Calculated properties

We ran DFT-LDA on Pd₄CuO₈ [R3m] (remark: doubtful: it includes the strain energy of another functional's geometry) and found that its energy of mixing from Cu5O8 and Pd5O8 in the F-43m structure is -3.578 meV/atom.